InB3N4 (P3m1) by r2SCAN => lowest zone-centre optic mode frequency (negative when imaginary) 119.5 cm⁻¹
cesium tantalum niobium oxide Cs2TaNbO6 (P4/mmm) by PBEsol => density 7.667 g/cm^3, mean nearest-neighbour (NN) spacing 2.218 Å, lattice constant a 4.098 Å, c 8.197 Å, ⟨dNN⟩ (Cs site, 12-fold coordination) 2.898 Å
intermetallic GdHgTl (P63/mmc) by PBE (remark: doubtful) => density of states N(E) averaged over approximately EF ± 0.2 eV 1.136 states/eV per atom, spin polarization near the Fermi level -39.22 %
HfMoSe2Te2, 2D slab by PBE => heat of formation -0.61 eV per atom
lithium calcium vanadium oxide LiCa2V3O9 (C2) by PBE+U => heat of formation -2.71 eV per atom
beta-Ge3N4 (P63/m) by PBE => average volume per atom 12.7 Å^3/atom
Mg4S2SeTe (P3m1), biaxial ε∥ = -4.5%, (0001) plane by PBE (remark: doubtful) => mean electronic dielectric constant ε∞ 4.774, orientationally averaged refractive index in the long-wavelength limit 2.185
RuNi3Ge2Si2 (Pm) by PET-OMat-S (machine-learned potential) (remark: without LO-TO splitting) => top zone-centre optical mode 396 cm⁻¹
SiGe (I-4m2) by PBE => computed minimum direct band gap 0.649 eV
zirconium hafnium oxide ZrHfO4 (Pmmn) by LDA => lowest zone-centre optic mode frequency (negative when imaginary) 53.15 cm⁻¹, mean electronic dielectric constant ε∞ 5.391, orientationally averaged refractive index in the long-wavelength limit 2.322
SrAgSF (P4/nmm), under uniaxial strain of -1.2% in the [001] direction by PBEsol+D3(BJ) => computed minimum direct band gap 1.446 eV
Ag2Mg2CS (P4mm) by HSE06@PBE => computed band gap Eg 1.12 eV
Li2N2S3O3 (C2), under uniaxial strain of +2% in the [100] direction by PET-OMat-S (machine-learned potential) => average volume per atom 15.1 Å^3/atom
weberite-type Y3TaO7 (C2221), +3% biaxial strain parallel to (001), zero out-of-plane strain by PBEsol => harmonic average of the effective mass of holes over crystal directions 1.832 m0, mean in-plane stress σ∥ (positive = tensile) 8.420 GPa
Cs2Pb2Cl3IBr2 (Pmm2), biaxial ε∥ = -1%, (001) plane by PBEsol0 => computed minimum direct band gap 3.008 eV
BaSrOSe (P4/mmm), under 6 GPa by PBE => average volume per atom 24.9 Å^3/atom
intermetallic CoPt3Ni2Cu6 (Pmm2) by EAM (force field) => bulk elastic modulus 180 GPa
CaCrBO4 (Ccc2) by PBE+U => lattice constant a 8.412 Å, lattice parameter b 16.01 Å, c 5.768 Å
In2AlPAs2 (Cm), under uniaxial strain of -0.8% in the [010] direction by vdW-DF => electron band mass 0.08 m0
Pb3Si3C4Ge2 (P3m1) by rev-vdW-DF2 => average volume per atom 17.8 Å^3/atom
BVC2 (R3m) by PBE (remark: without LO-TO splitting) => top zone-centre optical mode 774 cm⁻¹
W4SeTe7 (P3m1), +2% biaxial strain in the (0001) plane, other dimensions held by r²SCAN+rVV10 => computed minimum direct band gap 0.510 eV
intermetallic WNb (Cmmm) by PBE => density 13.60 g/cm^3, mean nearest-neighbour (NN) spacing 2.795 Å, lattice constant a 3.235 Å, lattice parameter b 4.559 Å, c 4.582 Å, ⟨dNN⟩ (Nb site, 8-fold coordination) 2.800 Å
intermetallic Ni2CoSn (Fm-3m) by rSCAN => average volume per atom 12.8 Å^3/atom
RuRhAl2 (Pm) by rSCAN => density of states N(E) averaged over approximately EF ± 0.4 eV 0.309 states/eV per atom
tetragonal perovskite PbTiO3 by PBEsol => lowest zone-centre optic mode frequency (negative when imaginary) 89.32 cm⁻¹, mean electronic dielectric constant ε∞ 7.186, orientationally averaged refractive index in the long-wavelength limit 2.681, signed birefringence (nε − nω) -0.109 [observed: electronic permittivity 6.25, refractive index 2.75 (tetragonal, at 589 nm)]
indium gallium aluminum phosphide In4GaAlP6 (P3m1) by PBEsol => lowest zone-centre optic mode frequency (negative when imaginary) 36.13 cm⁻¹
InBAs2 (P-4m2), +1.5% biaxial strain in the (001) plane by r2SCAN => lowest zone-centre optic mode frequency (negative when imaginary) 85.45 cm⁻¹
Al2B2N3As (R3m), under 3 GPa by r²SCAN+D4 => density of states N(E) averaged over approximately EF ± 0.2 eV 0.088 states/eV per atom
Ti2BSn (P63/mmc) by PET-OMat-S (machine-learned potential) => bulk elastic modulus 115 GPa
lithium bromide LiBr (P63mc), with the lattice vectors of LiCl by PBEsol => mean nearest-neighbour (NN) spacing 2.355 Å, ⟨dNN⟩ (Br site, 4-fold coordination) 2.357 Å
SnSi5C6 (P3m1), under uniaxial strain of -1% in the [1-100] direction by GFN1-xTB (tight binding) => harmonic average of the effective mass of holes over crystal directions 1.161 m0, strain energy 1.272 meV per atom, axial stress under uniaxial loading (tensile positive) -3.524 GPa